Simulation summary

Within Boltzmann equation in r²SCAN+rVV10, BeAl5C2N3 (space group R3m) (temperature: 300) is found to have a mean lattice thermal conductivity in r2SCAN with dispersion forces at 300 K of 41.2 W/(m K), a lattice thermal conductivity in its worst direction at 300 K by the Boltzmann equation in r2SCAN of 33.32 W/(m K), a ratio of the best direction's lattice thermal conductivity to the worst's at 300 K by the Boltzmann equation in r2SCAN of 1.36, a mean width of the phonons, as a share of their frequency, at 300 K by the Boltzmann equation in r2SCAN of 1.00 % and a share of the lattice thermal conductivity that is tunnelling between modes at 300 K by the Boltzmann equation in r2SCAN of 0.73 %.
InZn2PSe2 (space group Imm2) (temperature: 300) was studied in Boltzmann equation in r²SCAN+rVV10, where its mean lattice thermal conductivity in r2SCAN with dispersion forces at 300 K equals 12.5 W/(m K), its lattice thermal conductivity in its worst direction at 300 K by the Boltzmann equation in r2SCAN equals 11.57 W/(m K), its ratio of the best direction's lattice thermal conductivity to the worst's at 300 K by the Boltzmann equation in r2SCAN equals 1.19, its mean width of the phonons, as a share of their frequency, at 300 K by the Boltzmann equation in r2SCAN equals 0.83 % and its share of the lattice thermal conductivity that is tunnelling between modes at 300 K by the Boltzmann equation in r2SCAN equals 0.81 %.